1. ZrRuNiIn (F-43m): r²SCAN density of states within about 0.2 eV of the Fermi level 0.728 states/eV per atom, mean Fermi velocity 3.689 10⁵ m/s
2. Zr3Ta2C5(100) (C2/m), 9.3 Å film: r²SCAN density of states within about 0.2 eV of the Fermi level 0.500 states/eV per atom